1. orthorhombic MgCoCrS4 (Imma), Nb_Cr center, site fraction 1/4: mTASK total spin moment ms of the cell 19 Bohr magnetons, largest on-site spin moment 3.411 Bohr magnetons
2. monoclinic C3N2H4I (C2/m), ultrathin sheet, 2-layer slab: r2SCAN+D4 ionisation energy 5.79 eV